{"compound": "Pd2MnSc", "space_group": "#123", "method": "r²SCAN", "Mn quadrupolar coupling constant CQ (absolute value) [MHz]": 15.5, "highest ν_NQR(Mn) [MHz]": 4.65, "palladium electric field gradient (Vzz) [×10²¹ V/m²]": -7.01, "palladium electric field gradient (EFG) asymmetry parameter": 0.06, "Pd quadrupolar coupling constant CQ (absolute value) [MHz]": 112, "highest ν_NQR(Pd) [MHz]": 33.5}
{"compound": "Pu2Ir5B4", "space_group": "Fmmm", "system": "193Ir Mössbauer spectrum", "method": "r²SCAN", "average Mössbauer isomer shift (IS) referenced to iridium metal [mm/s]": 0.31}
{"compound": "CrSbTe3", "space_group": "#62", "method": "r²SCAN+rVV10 shifted to the HSE06 gap", "n(0)": 4.19, "high-frequency dielectric constant": 17.6, "n at 589 nm": 4.47, "long-wavelength Δn": 0.254, "optical birefringence at 589 nm": 0.677, "lowest photon energy with direct absorption coefficient α_dir ≥ 1 μm⁻¹ [eV]": 1.24}
{"compound": "V2OF7", "space_group": "#8", "method": "r²SCAN+U+rVV10", "single-crystal elastic constant C44 [GPa]": 1.6, "single-crystal elastic constant C55 [GPa]": 17.4, "single-crystal elastic constant C66 [GPa]": 1.8, "single-crystal elastic constant C15 [GPa]": -5.6, "single-crystal elastic constant C25 [GPa]": 0.9, "single-crystal elastic constant C35 [GPa]": -5.1}